DFT results

[HSE06 on r2SCAN geometries] amorphous indium gallium oxide with an atomic In:Ga ratio of 1:2, O atom (bonded to 2 In and 1 Ga at 1.85 to 2.05 Å), defect-free, quenched sample 3 (remark: such values missed their lab check; a learned potential made the glass): quadrupole coupling C_Q of ¹⁷O = 2.79 MHz
[r2SCAN+rVV10 on r2SCAN geometries] an extra Au atom in amorphous La2O3, charge +1, mean over cells (remark: not checked against measurements; a learned potential made the glass): barrier to migrate 10 Å from its lowest site = 2.81 eV
[rev-vdW-DF2] SiO₂(101) (α-cristobalite, 4.9 single silanols/nm²), band of the antisymmetric N-C stretch of CH3 bonded to N (mixed with the rock of CH3 bonded to N; the higher in wavenumber of 2 such; one mode per cell) at the reacting site after the step O-SiMe3* + ZrCp(NMe2)3 → O-Zr(C5H5)(NMe2)2* + SiMe3(NMe2) (earlier: SiMe3(NMe2) binds at O-H and loses NMe2 as HNMe2), 1.6 nm² cell (remark: such values missed their lab check in r2SCAN+rVV10; the product may have lower forms): harmonic wavenumber = 1153 cm-1
[harmonic transition-state theory on optB88-vdW//rev-vdW-DF2] N₂O* dissociation to NO* and N* on Rh(111) with 1.9 preadsorbed methylcyclopentadienyl groups per nm², 1.57 nm² cell (remark: the same calculation in rev-vdW-DF2 missed its lab check on clean surfaces' barriers): log10 of the forward rate constant in s⁻¹ (200 °C) = 8.4, log10 of the forward rate constant in s⁻¹ (300 °C) = 9.1, log10 of the forward rate constant in s⁻¹ (400 °C) = 9.6, log10 of the backward rate constant in s⁻¹ (300 °C, per site at unit coverages) = -5.0, log10 of the reaction probability per collision from the gas (300 °C, if the layer doesn't block it) = -0.1
[r2SCAN] Mo₂C (Pbcn), Nᵢ center, N takes a site of C and pushes that atom out, under 1 bar of N2, if no compound forms (remark: not checked against measurements; the lowest interstitial has a host atom off its site, which may take a high barrier to reach; in the undisturbed crystal it would dissolve less, bind to vacancies more strongly and perhaps move faster): log10 of the solubility in N atoms per host atom (100 °C) = -13.1, log10 of the solubility in N atoms per host atom (400 °C) = -9.3, log10 of the solubility in N atoms per host atom (800 °C) = -7.4
[LAK on r2SCAN geometries] amorphous In-Ga oxide (In:Ga = 2:1), In atom (bonded to 6 O; 3.67 Å from the defect) at interstitial H (charge -1; as H on metal; nearest metals Ga at 1.5 Å, In at 2.5 Å, Ga at 2.6 Å, Ga at 3.1 Å and In at 3.4 Å) (remark: such values missed their lab check, which had only other elements; a learned potential made the glass; usually not the lowest form at this charge; includes a lasting rearrangement of the glass): quadrupole coupling C_Q of ¹¹⁵In = 127 MHz
[r2SCAN] a-InGaZnO (In:Ga:Zn = 1:2:1), 99 O atoms, defect-free, quenched sample 5 (remark: such values missed their lab check; a learned potential made the glass): mean size of the quadrupole coupling C_Q of ¹⁷O (over all) = 4.11 MHz, mean size of the quadrupole coupling C_Q of ¹⁷O (over the 65 bonded to 3 metals) = 4.89 MHz, mean size of the quadrupole coupling C_Q of ¹⁷O (over the 33 bonded to 4 metals) = 2.54 MHz
[r2SCAN] B1 MgO, B_Mg–B_Mg center, charge +2, Ci symmetry, local vibrational mode: the highest of 8, shared by the defect's B and B (remark: its lab check passed, but had no case like this): isotope shift of the harmonic wavenumber (¹⁰B in place of ¹¹B at both of the defect's B) = 43.3 cm-1
[LC-ωPBE-D3(BJ)/SMD//B3LYP-D4] the aqueous cleavage of the Si-N bond of SiF3-NHBH2 (a cluster model of SiBN) by acid hydrolysis with H3O⁺, 3 further explicit waters, etchant at 1 mol/L, associative path (remark: this method missed its lab check; probably too high, as the hydronium must stay beside the bond; ωB97M-V's Si-N barriers are far below those from measured etch rates): Gibbs energy barrier at 25 °C (largest rise from the reactants or any minimum reached first) = 92.8 kJ/mol, log10 of the Eyring rate per bond in s⁻¹ (25 °C, 1 mol/L of etchant) = -3.5
[PBEsol] Ni₂Al₃ (P3̄m1), D513 structure, in tension along [2-1-10], other stresses relaxed (remark: past the first instability in r2SCAN): true tensile stress (at 17.5% tensile strain) = 24.7 GPa, true tensile stress (at 20% tensile strain) = 25.5 GPa, true tensile stress (at 22.5% tensile strain) = 25.8 GPa, true tensile stress (at 25% tensile strain) = 25.6 GPa, true tensile stress (at 27.5% tensile strain) = 25.0 GPa
[rev-vdW-DF2] AlH adsorbate on the Al/Ru-terminated RuAl(110) facet (remark: this method missed its lab check): formation energy (against Al(s) and H2(g)) = -1.29 eV
[HSE06 at r2SCAN's lattice] zinc-blende SiC, N_C–V_C center, 3C polytype, charge -1, Cs symmetry: mean distance from N to 3 Si neighbours (for the defect's N) = 1.795 Å
[PBEsol (partly with r2SCAN force constants) + T-matrix and Boltzmann transport] alpha-Ga₂O₃ (R3̄c), B_Ga center, charge +4, B relaxed off the site, no free-carrier scattering, 1e20 defects/cm³, 300 K, relaxation-time approximation (remark: the same calculation in r2SCAN missed its lab check on dopants that give free carriers; the defect's scattering is probably a little low; rough, as an atom is too loosely held to be harmonic): phonon frequency (below which 50% of the heat is carried) = 2.8 THz, phonon mean free path (below which 50% of the heat is carried) = 19 nm
[r2SCAN] TaAs (I4₁md), unsupported (001) film with a thickness of 0.59 nm, made, 4 atomic layers, unlike faces with the top one Ta-terminated, with 8.4 F atoms/nm² adsorbed in an ordered layer on the top face (remark: not checked against measurements; for the clean film: magnetic here, unlike the bulk, perhaps spuriously): adsorption energy per F atom (against ½ F2, negative if bound, without zero-point energy) = -5.16 eV
[transition-state theory on rev-vdW-DF2//r2SCAN+rVV10] clean Pd(111), reaction TiCl4 → TiCl3* + Cl* (dissociative adsorption), 1.05 nm² cell (remark: r2SCAN+rVV10 missed its lab check on barriers; its electronic state is in doubt): log10 of the rate constant of crossing the barrier in s⁻¹ (from the adsorbed state, 100 °C) = 11.1, log10 of the rate constant of crossing the barrier in s⁻¹ (from the adsorbed state, 200 °C) = 11.5, log10 of the rate constant of crossing the barrier in s⁻¹ (from the adsorbed state, 300 °C) = 11.7, log10 of the rate constant of crossing the barrier in s⁻¹ (from the adsorbed state, 400 °C) = 11.9
[r2SCAN] amorphous gallium zinc oxide with an atomic Ga:Zn ratio of 2:1, O atom (bonded to 1 Ga and 3 Zn; 3.09 Å from the defect) at interstitial H (charge +1; as a hydroxyl; nearest metals Ga at 2.3 Å, Ga at 2.4 Å, Ga at 2.6 Å, Ga at 3.3 Å and Ga at 3.3 Å) (remark: not checked against measurements; a learned potential made the glass; without the cell's charged background, about 0.2 eV higher per unit of positive charge; with the core hole its sign may differ): initial-state O 1s binding-energy shift (relative to its element's mean in the defect-free film) = 0.43 eV, initial-state O 1s binding-energy shift (relative to the same atom without the defect) = 0.11 eV
[PBEsol on HSE06 geometries] ZB GaAs, Si_Ga–V_As center, charge +1, spin 1/2, about Cs symmetry, nucleus: As with 1 Si at 2.39 Å and 3 Ga at 2.49 Å, 2.39 Å from the atom with the most spin (remark: this charge is never the stable one): quadrupole coupling eQVzz/h of ⁷⁵As = 49.8 MHz, net spin on the atom (in its Voronoi cell) = 0.044 electrons
[DD-PBE0 on HSE06 geometries] α-Al2O3 (R-3c), C on Al's site next to Ga on Al's site, charge +3, spin 1, about C1 symmetry, nucleus: Al with 6 O at 1.83 to 2.00 Å, 3.26 Å from the atom with the most spin (remark: the isotropic part lacks core polarization): isotropic ²⁷Al hyperfine coupling a = -15.4 MHz, axial ²⁷Al hyperfine coupling b (A∥ = a + 2b) = 0.67 MHz
[ωB97M-V/SMD//B3LYP-D4] second transition state of F⁻ attack on the Sc₂O₃ model cluster Sc(OH)₂(H₂O)-OSc(OH)₂(H₂O) in aqueous solution (Sc–O cleavage pathway), 3 further explicit waters, etchant at 1 mol/L, a path on which the metal first binds the new group; at this point: Sc-O breaks and H transfer: Sc-O Wiberg bond order (bond to the leaving group) = 0.13, intrinsic atomic orbital charge on the central Sc = 1.38 e, intrinsic atomic orbital charge on the leaving O = -0.79 e
[r2SCAN] NiAl (Pm3̄m), rearranged defect originating from H_Al (remark: a host atom left its site as it relaxed; another form has nearly the same energy): relaxation volume (216-site supercell) = -3.5 Å³, distance from the defect atom to the nearest Ni atom = 1.60 Å, distance from the H defect atom to the center of the site where it began = 1.42 Å, Bader charge of the H defect atom = -0.43 e
[r2SCAN+rVV10] monolayer Pb₂SSe in the SnS structure, Pb and S on top, Pb and Se at the bottom, uniform polarization reversal at fixed lattice, s is the path length over all atoms (remark: not checked against measurements): energy relative to the start at s = 0.34 Å = 0.9 meV per 4-atom cell, energy relative to the start at s = 0.38 Å = 0.3 meV per 4-atom cell, energy relative to the start at s = 0.42 Å = 0.0 meV per 4-atom cell
[PBEsol ΔSCF on r2SCAN geometries] 2H-MoS₂, C_S–P_S center, 2H polytype, at the measured lattice, charge -1, atom: Mo with 1 C at 2.01 Å, 4 S at 2.38 to 2.39 Å and 1 P at 2.43 Å, 2.0 Å from the defect (remark: such values missed their lab check, which had only other elements): core-level Mo 3d binding-energy shift (relative to the perfect crystal) = -0.81 eV
[transition-state theory on r2SCAN+rVV10 with PBEsol's prefactor] single Ir adatom at a B-type step on Ir(111) with Co in every other edge site (remark: this method missed its lab check on barriers; the adatom is metastable, as it's lower once it enters or rearranges the surface; the added element's arrangement is assumed; the prefactor is assumed, and may be tenfold off): rate per path of descending the step by exchange (25 °C) = 11000 s⁻¹, rate per path of descending the step by exchange (100 °C) = 540000 s⁻¹, rate per path of descending the step by exchange (250 °C) = 4.5e+07 s⁻¹, rate per path of descending the step by exchange (400 °C) = 5.2e+08 s⁻¹
[HSE06 on r2SCAN geometries] amorphous indium zinc oxide with an atomic In:Zn ratio of 1:2, In atom (bonded to 5 O; to 6 O without the defect; 3.80 Å from the defect) at interstitial H (charge -1; as H on metal; nearest metals Zn at 1.7 Å, Zn at 1.8 Å, In at 2.9 Å, Zn at 3.0 Å and Zn at 3.2 Å) (remark: such values missed their lab check, which had only other elements; a learned potential made the glass; usually not the lowest form at this charge): quadrupole coupling C_Q of ¹¹⁵In = 148 MHz
[transition-state theory with Eckart tunneling on PBE0-D3(BJ)//ωB97X-D3(BJ)] gas-phase protolysis Rh(EtCp)(cod) + N2H4 → Rh(NH2NH)(cod) + EtCpH, EtCpH: 1-ethylcyclopentadiene, cod: 1,5-cyclooctadiene (remark: the same calculation in ωB97M-V missed its lab check on rates): log10 of the rate constant in cm³ molecule⁻¹ s⁻¹ (100 °C, high-pressure limit) = -31.5, log10 of the rate constant in cm³ molecule⁻¹ s⁻¹ (200 °C, high-pressure limit) = -28.0, log10 of the rate constant in cm³ molecule⁻¹ s⁻¹ (300 °C, high-pressure limit) = -25.6, log10 of the rate constant in cm³ molecule⁻¹ s⁻¹ (400 °C, high-pressure limit) = -24.0
[optB86b-vdW on r2SCAN geometries] Ti2AlC (P63/mmc), V on Ti's site (remark: not checked against measurements): solution energy (against bulk V and bulk Ti) = 0.41 eV
[TASK on r2SCAN geometries] InGaZnO4 (R3m) with Ce on 11.1% of the Zn sites (1.4×10²¹ cm⁻³), crystal with Ga and Zn in separate layers, periodic array of neutral dopants, at the undoped r2SCAN lattice, no spin-orbit coupling (remark: the same calculation in HSE06 missed its lab check): theoretical change in the band gap on doping (between the host-like band edges) = 0.181 eV
[HISS] silicon monovacancy near the interface of SiO₂ with the (111) face of silicon, 1.5 Å into the Si from interface 2, at a site bonded to 4 Si (remark: one site in one model; the defect moves or rebonds away from this site; includes a wider rearrangement of the stack; the same calculation in HSE06 missed its lab check): transition level above valence band of Si (+1/0) = 0.21 eV
[rev-vdW-DF2] anatase-type TiO₂ with a clean exposed (101) plane, ordered monolayer of the carboxylic acid C7H5F9O2 (R-COOH → RCOO* + H*, R = 1H,1H,2H,2H-perfluorohexyl, H* on a surface anion), 2.07 molecules per nm², 2 per cell (remark: not checked against measurements): reaction energy per molecule (from the uncoated surface and the gas, negative if favourable) = -1.71 eV, reaction energy per area (from the uncoated surface and the gas, negative if favourable) = -3.5 eV/nm²
[r2SCAN molecular dynamics] initially bare β-Si3N4(10-10), then modified (added HF: 0.8 per nm²), recoil ejection of NH from the surface, kick along the outward normal to the group NH as a whole, which has 2 N-Si bonds to the surface and whose N lies 2.06 Å below the highest atom, 1.32 nm² cell at 0 K, one trajectory after a recoil of 9.198 eV: greatest force pulling the NH back = 7.15 eV/Å, rise of the NH at the greatest force = 0.62 Å, angle of its flight from the normal (as the NH comes clear) = 37 degrees, kinetic energy of its lateral motion (as the NH comes clear) = 0.26 eV, kinetic energy of its rotation and vibration (as the NH comes clear) = 0.43 eV, kinetic energy of the slab (as the NH comes clear) = 1.14 eV
[r2SCAN+rVV10//rev-vdW-DF2] SiCl adsorbed on the (100) face of CoSi terminated by both cobalt and silicon and already bearing 13.7 silicon adatoms per square nanometer, 1.17 nm² cell (remark: the same calculation in rev-vdW-DF2 missed its lab check on clean surfaces; the surface itself rearranges; the slab's lower magnetic state isn't used): formation energy (against SiH4(g), HCl(g) and H2(g)) = -1.47 eV, change in adsorption energy from the clean surface (positive if weaker) = 0.05 eV
[r2SCAN+rVV10] isolated Sn adatom on Ni(111) (remark: this method missed its lab check on barriers): hopping diffusion barrier in the easiest direction = 0.071 eV